Calculated properties

At the PET-OMAD-S (machine-learned potential) level, W2B in I4/mcm (+4.5% uniaxial strain along [100]) shows an E_strain of 28.31 meV/atom and a uniaxial tensile stress (negative in compression) of 16.30 GPa.
According to DFT-PBEsol, Nb2SnS6 in P-3m1 has a computed band gap of 0.00 eV.